DFT results

Within r²SCAN+rVV10, tetragonal (P42/nmc) Hf0.5Zr0.5O2 with Tb on 6.25% of the cation sites and compensating vacancies on 1.56% of the O sites (stress-free, one quasi-random Hf15Zr15Tb2O63 cell) is found to have a mean BEC of Tb of 4.03 e, a mean BEC of Hf of 5.28 e, a mean BEC of Zr of 5.40 e and a mean BEC of O of -2.67 e.